Simulation summary

- lattice diffusion of Re in Ru: RPBE (remark: the same calculation in r2SCAN missed its lab check) substitutional rhenium energy relative to the most stable rhenium state there 0.00 eV, energy of the Re_Ru–v_Ru pair above the most favourable Re configuration there 2.67 eV